Nb2TiAlC2 (space group P63mc); HSE06 hybrid DFT; density of states within about 0.4 eV of the Fermi energy 0.251 states/eV per atom
IrRhPt10 (space group C2/m); r2SCAN+SOC; density of states within about 0.4 eV of the Fermi energy 1.376 states/eV per atom
SnTiMoS5Se (space group Cm); r2SCAN+rVV10; density of states within about 0.4 eV of the Fermi energy 0.437 states/eV per atom; maximum zone-centre phonon frequency ω_max of the modelled cell 374.6 cm^-1
Hf3Zr3Rh4Cu2 (space group I4/mmm); OFR2; density of states within about 0.4 eV of the Fermi energy 0.790 states/eV per atom; E_mix (ref. Hf3Rh2Cu and Zr3Rh2Cu, both P4/mmm) 1.088 meV/atom
Tl3In5S4 (space group P3m1); DFT-LDA; density of states within about 0.4 eV of the Fermi energy 0.232 states/eV per atom
Ge5C (space group P21), +3% uniaxial strain along [010]; DFT (PBEsol); density of states within about 0.4 eV of the Fermi energy 0.315 states/eV per atom
Mg2Y3In (space group P-3m1); r2SCAN+D3(BJ)-ATM; density of states within about 0.4 eV of the Fermi energy 0.768 states/eV per atom
TiMo2 (space group Fd-3m); OFR2; density of states within about 0.4 eV of the Fermi energy 0.661 states/eV per atom
Si5C (space group P-6m2); HSE06 hybrid DFT; density of states within about 0.4 eV of the Fermi energy 0.062 states/eV per atom
Sc2Pd2AgAu (space group Amm2); HSE06 hybrid DFT; density of states within about 0.4 eV of the Fermi energy 0.445 states/eV per atom; E_mix (ref. ScPdAg and ScPdAu, both I4mm) -6.437 meV/atom
VSiGe (space group P3212); HSE06 hybrid DFT; density of states within about 0.4 eV of the Fermi energy 0.338 states/eV per atom; maximum zone-centre phonon frequency ω_max of the modelled cell 376.6 cm^-1; E_mix (ref. VGe2 and VSi2, both P6222) 31.20 meV/atom
Co3NiCu2In2 (space group Fmmm); r2SCAN meta-GGA; density of states within about 0.4 eV of the Fermi energy 0.533 states/eV per atom; DOS spin polarization near EF -32.24 %; maximum zone-centre phonon frequency ω_max of the modelled cell 264.1 cm^-1; highest spin moment of any atom 1.784 Bohr magnetons
WC-type ZrSe; r2SCAN-L; density of states within about 0.4 eV of the Fermi energy 0.186 states/eV per atom
MgHfAsP (space group P2/m); MS-B86bl; density of states within about 0.4 eV of the Fermi energy 0.167 states/eV per atom; E_mix (ref. MgHfAs2 and MgHfP2, both R-3m) 10.74 meV/atom
Pt4Pd3Au5 (space group Cm); DFT-LDA; density of states within about 0.4 eV of the Fermi energy 0.926 states/eV per atom
La3Tl2Ga (space group P-3m1); PBEsol+D3(BJ); density of states within about 0.4 eV of the Fermi energy 0.867 states/eV per atom
AlCo6P4 (space group P-6m2); DFT-LDA; density of states within about 0.4 eV of the Fermi energy 0.571 states/eV per atom
Au2P2Se3S (space group Cm); optB88-vdW; density of states within about 0.4 eV of the Fermi energy 0.224 states/eV per atom
Nb6CN5 (space group Amm2); HSE06 hybrid DFT; density of states within about 0.4 eV of the Fermi energy 0.099 states/eV per atom
LaZnGa (space group Imm2); DFT-LDA; density of states within about 0.4 eV of the Fermi energy 0.571 states/eV per atom
Mg5CdPt4Au2 (space group I4/mmm), at 5 GPa; HSEsol; density of states within about 0.4 eV of the Fermi energy 0.198 states/eV per atom
Ni3Sn2Pb (space group R32); DFT (PBEsol); density of states within about 0.4 eV of the Fermi energy 0.524 states/eV per atom
Y2Hf2RuIr3 (space group I4mm); DFT (PBEsol); density of states within about 0.4 eV of the Fermi energy 0.489 states/eV per atom; modulus of rigidity (Hill average) 59.74 GPa; polycrystalline Young's modulus (Hill) 160.3 GPa; maximum zone-centre phonon frequency ω_max of the modelled cell 209.0 cm^-1; E_mix (ref. YHfIr2 and YHfRu2, both P4/mmm) -19.25 meV/atom; Poisson's ratio from the Hill-averaged bulk and shear moduli 0.342
GaAl5N3As3 (space group P3m1), on the lattice of GaAl5N3P3; r2SCAN meta-GGA; density of states within about 0.4 eV of the Fermi energy 0.071 states/eV per atom